| formula | space group | case | method | remark | result |
|---|---|---|---|---|---|
| YAg5As | P4/mmm | - | vdW-DF3-opt2 | - | density of states within about 0.2 eV of the Fermi level 0.460 states/eV per atom |
| Sc2S2Se | Immm | - | DFT (PBEsol) | - | long-wavelength refractive index (mean over directions) 3.048 |
| Y2Mn2FeCoGe4 | C222 | - | DFT (PBEsol) | - | density of states within about 0.2 eV of the Fermi level 0.588 states/eV per atom; spin polarisation near the Fermi level -18.05 %; largest spin moment on one atom 2.364 μB |
| Ta6AgSn | Pm-3 | - | HSE06 hybrid DFT | doubtful: the average over energy may be far from the value at the Fermi level itself, and can even change the other way | density of states within about 0.2 eV of the Fermi level 1.093 states/eV per atom |
| In3Al2AsSb4 | R3m | - | HSE06 hybrid DFT | - | volume 31.3 Å³/atom |
| AgLaZnIn2 | I4mm | - | HSE06 hybrid DFT | - | theoretical band gap 0.00 eV |
| Ta3MnRh4 | I4/mmm | - | PET-OMat-S (machine-learned potential) | - | bulk modulus 211 GPa |
| ThOsH6 | R-3m | at 4 gigapascals | AK13 | - | theoretical smallest direct gap 2.881 eV |
| CaAgAs | P63mc | on the lattice of CaAgSb | r2SCANh | - | theoretical band gap 0.43 eV |
| CaLa2TiO6 | C2/m | - | r2SCAN+D3(BJ)-ATM | - | formation energy -3.60 eV/atom |
| LuAl2Ga2N5 | R3m | - | DFT-LDA | - | volume 11.7 Å³/atom |
| TiZr4 | R-3m | - | r2SCAN meta-GGA | without LO-TO splitting | highest zone-center phonon 150 cm-1 |
| CsHF | C2/m | at 3 gigapascals | DD-RSH-CAM | - | theoretical band gap 10.57 eV |
| ScYN2 | Pmmn | - | PBEsol on HSE06 bands+SOC | - | electron mobility at 300 K (mean over directions) 539.5 cm²/(V s); hole mobility at 300 K (mean over directions) 217.3 cm²/(V s) |
| NaBa4CuC2O10 | I-42m | at 6 GPa | r2SCAN+D3(BJ)+SOC | - | theoretical smallest direct gap 2.165 eV |
| CaMnF6 | R-3 | biaxial ε∥ = +0.5%, (0001) plane | DFT (PBEsol) | without LO-TO splitting | highest zone-center phonon 628 cm-1 |